Calculations on the aqueous cleavage of the Ge-O bond of Ge(GeH3)3-OH (a cluster model of germanium) by water (3 further explicit waters, in pure water, associative path) with ωB97M-V/SMD//B3LYP-D4 (remark: this method missed its lab check) yield a gas-phase electronic term ΔE‡_gas of the Gibbs energy of activation at 25 °C of 77.1 kJ mol⁻¹, a contribution of implicit solvation to the free energy of activation at 25 °C of -17.8 kJ mol⁻¹, a zero-point energy contribution to the Gibbs free energy of activation at 25 °C of 1.0 kJ mol⁻¹, a thermal enthalpy contribution to ΔG‡ at 25 °C of -0.6 kJ mol⁻¹ and an entropic barrier −TΔS‡ at 25 °C of 47.0 kJ mol⁻¹.

With ωB97M-V/SMD//B3LYP-D4, we obtain for Mo–O bond cleavage in MoO₂(OH)-OMoO₂OH (a cluster model of MoO₃) by HF in aqueous solution (microsolvated with 1 extra explicit H₂O, c(etchant) = 1 mol L⁻¹, new group adds to the metal first) (remark: this method missed its lab check; a lower path may exist; rough, as its top isn't a saddle; the metal has fewer neighbors than in many solids, so may react far more easily than its film; the metal may hold too few waters; ωB97M-V's barriers on metals are below measured ones; forms with a further bridge, which can be much lower, were left out) a gas-phase electronic term ΔE‡_gas of the Gibbs energy of activation at 25 °C of 59.3 kJ mol⁻¹, a contribution of implicit solvation to the free energy of activation at 25 °C of -3.5 kJ mol⁻¹, a zero-point energy contribution to the Gibbs free energy of activation at 25 °C of -7.6 kJ mol⁻¹, a thermal enthalpy contribution to ΔG‡ at 25 °C of -1.3 kJ mol⁻¹ and an entropic barrier −TΔS‡ at 25 °C of 0.7 kJ mol⁻¹.

With ωB97M-V/SMD//B3LYP-D4, we obtain for the aqueous cleavage of the Si-Si bond of SiH(OSiH3)2-SiH3 (a cluster model of silicon's native oxide) by HF with H3O⁺ (3 extra explicit H2O, [preassociated etchant] = 1 M, associative mechanism) (remark: this method missed its lab check) a gas-phase electronic term ΔE‡_gas of the Gibbs energy of activation at 25 °C of 159.3 kJ mol⁻¹, a contribution of implicit solvation to the free energy of activation at 25 °C of -115.2 kJ mol⁻¹, a zero-point energy contribution to the Gibbs free energy of activation at 25 °C of 14.0 kJ mol⁻¹, a thermal enthalpy contribution to ΔG‡ at 25 °C of 0.3 kJ mol⁻¹ and an entropic barrier −TΔS‡ at 25 °C of 57.8 kJ mol⁻¹.

With ωB97M-V/SMD//B3LYP-D4, we obtain for the aqueous cleavage of the Si-N bond of Si(NH2)2(OH)-NHSiH3 (a cluster model of silicon nitride) by H3PO4 (6 further explicit waters, etchant at 1 mol/L, associative path) (remark: this method missed its lab check; probably overstates the barrier, as another protonated group would leave first; another path, with a much lower barrier, may be taken instead; ωB97M-V's Si-N barriers are far below those from measured etch rates) a gas-phase electronic term ΔE‡_gas of the Gibbs energy of activation at 25 °C of -18.7 kJ mol⁻¹, a contribution of implicit solvation to the free energy of activation at 25 °C of 68.7 kJ mol⁻¹, a zero-point energy contribution to the Gibbs free energy of activation at 25 °C of -6.8 kJ mol⁻¹, a thermal enthalpy contribution to ΔG‡ at 25 °C of 1.6 kJ mol⁻¹ and an entropic barrier −TΔS‡ at 25 °C of -4.2 kJ mol⁻¹.

Calculations on the aqueous oxidation of the Si-Si bond of SiH3-SiH3 (a cluster model of silicon) by H2SO5 (3 further explicit waters, etchant at 1 mol/L, its parts already together, one-step oxidation) with ωB97M-V/SMD//B3LYP-D4 (remark: this method missed its lab check) yield a gas-phase electronic term ΔE‡_gas of the Gibbs energy of activation at 25 °C of 196.4 kJ mol⁻¹, a contribution of implicit solvation to the free energy of activation at 25 °C of -102.7 kJ mol⁻¹, a zero-point energy contribution to the Gibbs free energy of activation at 25 °C of -5.4 kJ mol⁻¹, a thermal enthalpy contribution to ΔG‡ at 25 °C of 0.5 kJ mol⁻¹ and an entropic barrier −TΔS‡ at 25 °C of 46.3 kJ mol⁻¹.

With ωB97M-V/SMD//B3LYP-D4, we obtain for the aqueous cleavage of the Si-O bond of Si(OH)2-O in the ring Si(OH)2O(SiH2O) (a cluster model of strained SiO2) by HF2⁻ with NH4⁺ (3 extra explicit H2O, [preassociated etchant] = 1 M, associative mechanism) (remark: this method missed its lab check) a gas-phase electronic term ΔE‡_gas of the Gibbs energy of activation at 25 °C of -2.9 kJ mol⁻¹, a contribution of implicit solvation to the free energy of activation at 25 °C of -36.2 kJ mol⁻¹, a zero-point energy contribution to the Gibbs free energy of activation at 25 °C of 8.2 kJ mol⁻¹, a thermal enthalpy contribution to ΔG‡ at 25 °C of -1.8 kJ mol⁻¹ and an entropic barrier −TΔS‡ at 25 °C of 55.7 kJ mol⁻¹.

With ωB97M-V/SMD//B3LYP-D4, we obtain for the aqueous oxidation of the Si-Si bond of Si(SiH3)F2-SiH3 (a cluster model of silicon) by H2O2 (6 further explicit waters, etchant at 1 mol/L, multistep oxidation) (remark: this method missed its lab check) a gas-phase electronic term ΔE‡_gas of the Gibbs energy of activation at 25 °C of 28.3 kJ mol⁻¹, a contribution of implicit solvation to the free energy of activation at 25 °C of -21.5 kJ mol⁻¹, a zero-point energy contribution to the Gibbs free energy of activation at 25 °C of 0.8 kJ mol⁻¹, a thermal enthalpy contribution to ΔG‡ at 25 °C of -1.8 kJ mol⁻¹ and an entropic barrier −TΔS‡ at 25 °C of 58.4 kJ mol⁻¹.

With ωB97M-V/SMD//B3LYP-D4, we obtain for Si-Si scission by HF(aq) (Si model cluster: SiF₃-SiH₂OH) (3 additional explicit water molecules, 1 M etchant, associative mechanism) (remark: this method missed its lab check) a gas-phase electronic term ΔE‡_gas of the Gibbs energy of activation at 25 °C of 124.7 kJ mol⁻¹, a contribution of implicit solvation to the free energy of activation at 25 °C of -41.7 kJ mol⁻¹, a zero-point energy contribution to the Gibbs free energy of activation at 25 °C of -1.6 kJ mol⁻¹, a thermal enthalpy contribution to ΔG‡ at 25 °C of -1.4 kJ mol⁻¹ and an entropic barrier −TΔS‡ at 25 °C of 3.1 kJ mol⁻¹.

With ωB97M-V/SMD//B3LYP-D4, we obtain for the aqueous cleavage of the Si-Sb bond of SiH2(OH)-SbH2 (a cluster model of antimony-doped silicon) by F⁻ with NH4⁺ (3 extra explicit H2O, [preassociated etchant] = 1 M, associative mechanism) (remark: this method missed its lab check; the vibrations don't confirm a saddle) a gas-phase electronic term ΔE‡_gas of the Gibbs energy of activation at 25 °C of -36.4 kJ mol⁻¹, a contribution of implicit solvation to the free energy of activation at 25 °C of 16.9 kJ mol⁻¹, a zero-point energy contribution to the Gibbs free energy of activation at 25 °C of 7.3 kJ mol⁻¹, a thermal enthalpy contribution to ΔG‡ at 25 °C of 0.0 kJ mol⁻¹ and an entropic barrier −TΔS‡ at 25 °C of 52.5 kJ mol⁻¹.

With ωB97M-V/SMD//B3LYP-D4, we obtain for the aqueous cleavage of the Si-O bond of Si(C₂H₅)(CH₃)₂-OSiH₃ (a cluster model of a silylated oxide or low-k film) by water (helped by H₃PO₄) (explicit solvation by 3 extra waters, 1 molar etchant, direct channel, not via an adduct) (remark: this method missed its lab check) a gas-phase electronic term ΔE‡_gas of the Gibbs energy of activation at 25 °C of 52.0 kJ mol⁻¹, a contribution of implicit solvation to the free energy of activation at 25 °C of -18.9 kJ mol⁻¹, a zero-point energy contribution to the Gibbs free energy of activation at 25 °C of 9.1 kJ mol⁻¹, a thermal enthalpy contribution to ΔG‡ at 25 °C of -0.9 kJ mol⁻¹ and an entropic barrier −TΔS‡ at 25 °C of 57.6 kJ mol⁻¹.

Calculations on OH⁻-induced cleavage of the In-O bond in the In(OH)₂(H₂O)-OSn(OH)₃ cluster model of an In, Ga, Zn or Sn oxide (e.g. IGZO or ITO), in aqueous solution (1 M etchant, +3 explicit H2O, hydrolytic cleavage) with ωB97M-V/SMD//B3LYP-D4 (remark: this method missed its lab check; the metal has fewer neighbors than in many solids, so may react far more easily than its film; the metal may hold too few waters; ωB97M-V's barriers on metals are below measured ones; forms with a further bridge, which can be much lower, were left out) yield a gas-phase electronic term ΔE‡_gas of the Gibbs energy of activation at 25 °C of 5.5 kJ mol⁻¹, a contribution of implicit solvation to the free energy of activation at 25 °C of 31.9 kJ mol⁻¹, a zero-point energy contribution to the Gibbs free energy of activation at 25 °C of -0.5 kJ mol⁻¹, a thermal enthalpy contribution to ΔG‡ at 25 °C of -4.2 kJ mol⁻¹ and an entropic barrier −TΔS‡ at 25 °C of 8.2 kJ mol⁻¹.

Calculations on the aqueous oxidation of the Si-Ge bond of Si(GeH3)(OH)2-GeH3 (a cluster model of SiGe) by H2O2 (2 further explicit waters, etchant at 1 mol/L, multistep oxidation) with ωB97M-V/SMD//B3LYP-D4 (remark: this method missed its lab check; a lower path may exist; ωB97M-V's barriers for Ge and SiGe are far above those from measured etch rates) yield a gas-phase electronic term ΔE‡_gas of the Gibbs energy of activation at 25 °C of 55.8 kJ mol⁻¹, a contribution of implicit solvation to the free energy of activation at 25 °C of -5.9 kJ mol⁻¹, a zero-point energy contribution to the Gibbs free energy of activation at 25 °C of -1.5 kJ mol⁻¹, a thermal enthalpy contribution to ΔG‡ at 25 °C of -1.2 kJ mol⁻¹ and an entropic barrier −TΔS‡ at 25 °C of 53.9 kJ mol⁻¹.

Calculations on Ti-O bond scission by aqueous HF₂⁻ in TiF₃-OSi(OH)₃ (a model cluster for Ti silicate) (microsolvated by 3 extra waters, 1 mol/L etchant, metal binds the entering ligand first) with ωB97M-V/SMD//B3LYP-D4 (remark: this method missed its lab check; the metal has fewer neighbors than in many solids, so may react far more easily than its film; the metal may hold too few waters; ωB97M-V's barriers on metals are below measured ones; forms with a further bridge, which can be much lower, were left out) yield a gas-phase electronic term ΔE‡_gas of the Gibbs energy of activation at 25 °C of 3.3 kJ mol⁻¹, a contribution of implicit solvation to the free energy of activation at 25 °C of 30.3 kJ mol⁻¹, a zero-point energy contribution to the Gibbs free energy of activation at 25 °C of 0.2 kJ mol⁻¹, a thermal enthalpy contribution to ΔG‡ at 25 °C of -2.5 kJ mol⁻¹ and an entropic barrier −TΔS‡ at 25 °C of 4.7 kJ mol⁻¹.

With ωB97M-V/SMD//B3LYP-D4, we obtain for Si–N bond cleavage in Si(NHSiH₃)(NH₂)₂-NH₂ (a silicon nitride cluster model) by HF₂⁻ with NH₄⁺ in aqueous solution (3 extra explicit H2O, [preassociated etchant] = 1 M, associative mechanism) (remark: this method missed its lab check; ωB97M-V's Si-N barriers are far below those from measured etch rates) a gas-phase electronic term ΔE‡_gas of the Gibbs energy of activation at 25 °C of 42.7 kJ mol⁻¹, a contribution of implicit solvation to the free energy of activation at 25 °C of -8.9 kJ mol⁻¹, a zero-point energy contribution to the Gibbs free energy of activation at 25 °C of -8.2 kJ mol⁻¹, a thermal enthalpy contribution to ΔG‡ at 25 °C of 0.9 kJ mol⁻¹ and an entropic barrier −TΔS‡ at 25 °C of -1.4 kJ mol⁻¹.

With ωB97M-V/SMD//B3LYP-D4, we obtain for Si-N bond scission by aqueous HF in SiF₃-NHSiH₃ (a model cluster for Si3N4) (etchant 1 mol dm⁻³, 1 additional explicit solvent water, associative mechanism) (remark: this method missed its lab check; rough, as its top isn't a saddle; ωB97M-V's Si-N barriers are far below those from measured etch rates) a gas-phase electronic term ΔE‡_gas of the Gibbs energy of activation at 25 °C of 32.1 kJ mol⁻¹, a contribution of implicit solvation to the free energy of activation at 25 °C of 35.9 kJ mol⁻¹, a zero-point energy contribution to the Gibbs free energy of activation at 25 °C of -11.5 kJ mol⁻¹, a thermal enthalpy contribution to ΔG‡ at 25 °C of 3.3 kJ mol⁻¹ and an entropic barrier −TΔS‡ at 25 °C of -9.3 kJ mol⁻¹.

Calculations on Al–Sb bond cleavage in Al(OH)₂(H₂O)-SbH₂ (a cluster model of AlSb) by H₃PO₄ in aqueous solution (microsolvated by 3 extra waters, 1 mol/L etchant, metal binds the entering ligand first) with ωB97M-V/SMD//B3LYP-D4 (remark: this method missed its lab check; the metal has fewer neighbors than in many solids, so may react far more easily than its film; the metal may hold too few waters; ωB97M-V's barriers on metals are below measured ones) yield a gas-phase electronic term ΔE‡_gas of the Gibbs energy of activation at 25 °C of -14.9 kJ mol⁻¹, a contribution of implicit solvation to the free energy of activation at 25 °C of 40.6 kJ mol⁻¹, a zero-point energy contribution to the Gibbs free energy of activation at 25 °C of 3.6 kJ mol⁻¹, a thermal enthalpy contribution to ΔG‡ at 25 °C of -2.3 kJ mol⁻¹ and an entropic barrier −TΔS‡ at 25 °C of 7.4 kJ mol⁻¹.

Calculations on the aqueous cleavage of the Si-O bond of Si-OH at a corner of the cage Si4O6, whose other corners bear H (a cluster model of SiO2) by acid hydrolysis with H3O⁺ (3 additional explicit water molecules, 1 M etchant, associative mechanism) with ωB97M-V/SMD//B3LYP-D4 (remark: this method missed its lab check; probably too high, as the hydronium must stay beside the bond) yield a gas-phase electronic term ΔE‡_gas of the Gibbs energy of activation at 25 °C of 24.0 kJ mol⁻¹, a contribution of implicit solvation to the free energy of activation at 25 °C of -12.0 kJ mol⁻¹, a zero-point energy contribution to the Gibbs free energy of activation at 25 °C of 4.8 kJ mol⁻¹, a thermal enthalpy contribution to ΔG‡ at 25 °C of -3.6 kJ mol⁻¹ and an entropic barrier −TΔS‡ at 25 °C of 61.3 kJ mol⁻¹.

Calculations on Ta–O bond cleavage in TaO(OH)₂-OTaO(OH)₂ (a cluster model of Ta₂O₅) by HF in aqueous solution (no further explicit solvent waters, etchant at 1 M, metal binds the new group first) with ωB97M-V/SMD//B3LYP-D4 (remark: this method missed its lab check; the metal has fewer neighbors than in many solids, so may react far more easily than its film; the metal may hold too few waters; ωB97M-V's barriers on metals are below measured ones; forms with a further bridge, which can be much lower, were left out) yield a gas-phase electronic term ΔE‡_gas of the Gibbs energy of activation at 25 °C of 71.0 kJ mol⁻¹, a contribution of implicit solvation to the free energy of activation at 25 °C of -3.3 kJ mol⁻¹, a zero-point energy contribution to the Gibbs free energy of activation at 25 °C of 2.4 kJ mol⁻¹, a thermal enthalpy contribution to ΔG‡ at 25 °C of -3.2 kJ mol⁻¹ and an entropic barrier −TΔS‡ at 25 °C of 4.4 kJ mol⁻¹.

Calculations on Al–O bond cleavage in Al(OH)₂(H₂O)-OAl(OH)₂(H₂O) (a cluster model of Al₂O₃) by HBr in aqueous solution (direct mechanism with no adduct intermediate, 3 additional explicit waters, preformed etchant complex at 1 mol/L) with ωB97M-V/SMD//B3LYP-D4 (remark: this method missed its lab check; the metal has fewer neighbors than in many solids, so may react far more easily than its film; the metal may hold too few waters; ωB97M-V's barriers on metals are below measured ones; forms with a further bridge, which can be much lower, were left out) yield a gas-phase electronic term ΔE‡_gas of the Gibbs energy of activation at 25 °C of 74.7 kJ mol⁻¹, a contribution of implicit solvation to the free energy of activation at 25 °C of -5.8 kJ mol⁻¹, a zero-point energy contribution to the Gibbs free energy of activation at 25 °C of -4.0 kJ mol⁻¹, a thermal enthalpy contribution to ΔG‡ at 25 °C of -0.4 kJ mol⁻¹ and an entropic barrier −TΔS‡ at 25 °C of 0.0 kJ mol⁻¹.

With ωB97M-V/SMD//B3LYP-D4, we obtain for the aqueous cleavage of the Si-Si bond of SiF-Si at a corner of a ten-atom cage cut from silicon and capped with H, as on a (111) face (a cluster model of silicon) by F⁻ with NH4⁺ (3 extra explicit H2O, [preassociated etchant] = 1 M, associative mechanism) (remark: this method missed its lab check; B3LYP-D4 and ωB97M-V disagree, so the saddle may be misplaced) a gas-phase electronic term ΔE‡_gas of the Gibbs energy of activation at 25 °C of 65.5 kJ mol⁻¹, a contribution of implicit solvation to the free energy of activation at 25 °C of -49.0 kJ mol⁻¹, a zero-point energy contribution to the Gibbs free energy of activation at 25 °C of 2.9 kJ mol⁻¹, a thermal enthalpy contribution to ΔG‡ at 25 °C of 2.4 kJ mol⁻¹ and an entropic barrier −TΔS‡ at 25 °C of 52.2 kJ mol⁻¹.